DFT results

## (112̄0)-oriented InAl₂P₂As surface [P3m1, #156], 6.0 Å thick
LDA results
calculated minimum direct band gap: 0.551 eV

## (010)-oriented Cd₃SeTe₂ surface [Imm2, #44], 13.8 Å thick
HSE06@PBE results
calculated minimum direct band gap: 1.696 eV